Simulation summary

monoclinic Cl2Hg3O2 [P2_1/c] by r²SCAN => K0 60 GPa
monoclinic K3S3Si [C2/m] by r2SCAN+rVV10 => K0 26 GPa
monoclinic calcium palladium oxide Ca2Pd3O8 [C2/m] by r²SCAN => K0 129 GPa
monoclinic copper zinc gold fluoride CuZnAuF6 [C2/c] by r²SCAN => K0 66 GPa
LuPtSn [P-62m] by r²SCAN => K0 126 GPa
trigonal intermetallic Zr3TiMn8 [P3m1] by r²SCAN => K0 84 GPa
orthorhombic nickel platinum oxide NiPtO4 [Cmmm] by r2SCAN+U => K0 182 GPa
orthorhombic intermetallic FeRh5Al6 [Immm] by r²SCAN => K0 202 GPa
orthorhombic lithium ytterbium arsenide LiYbAs [Pnma] by r²SCAN => K0 47 GPa
orthorhombic In2Pt2RhSnY3 [Amm2] by r²SCAN => K0 111 GPa
monoclinic intermetallic Y2Ga2Al3 [C2/m] by r²SCAN => K0 82 GPa
monoclinic platinum silicide PtSi2 [C2/m] by r²SCAN => K0 161 GPa
Hf4TiN5 [R-3m] by r²SCAN => K0 278 GPa
rhombohedral As3PS3Sc8 [R-3m] by r²SCAN => K0 88 GPa
monoclinic Ni3S2Se2Sn [C2] by r²SCAN => K0 59 GPa
tetragonal intermetallic YZrRuIr [P4mm] by r²SCAN => K0 158 GPa
trigonal CN3Sn4Zr8 [P-3m1] by r²SCAN => K0 146 GPa
AuPSe4 [P-1] by r2SCAN+rVV10 => K0 16 GPa
Ba2NiCu3Si2 [P3m1] by r²SCAN => K0 68 GPa
rhombohedral nickel plutonium fluoride NiPuF6 [R-3] by r2SCAN+U => K0 22 GPa
orthorhombic intermetallic TbCoSn [Pnma] by r²SCAN => K0 77 GPa
orthorhombic intermetallic FeRu6Al5 [Immm] by r²SCAN => K0 225 GPa
monoclinic CsHO4S by r²SCAN => K0 18 GPa
Sc8C3NS3 [R-3m] by r²SCAN => K0 126 GPa
Ta6Nb5W [Immm] by r²SCAN => K0 198 GPa
triclinic C16H14ClNO3S [P1] by r2SCAN+rVV10 => K0 13 GPa
tetragonal yttrium magnesium iron carbide Y2MgFeC [P4/mmm] by r²SCAN => K0 81 GPa
tetragonal intermetallic Pd9InGa2 [P4/mmm] by r²SCAN => K0 171 GPa
orthorhombic sodium cadmium phosphide NaCdP [Pnma] by r²SCAN => K0 50 GPa
monoclinic C17H19NO2 [P2_1] by r2SCAN+rVV10 => K0 12 GPa
HfNi2Rh [P4/mmm] by r²SCAN => K0 207 GPa
BaLa2Si6 [P6/mmm] by r²SCAN => K0 70 GPa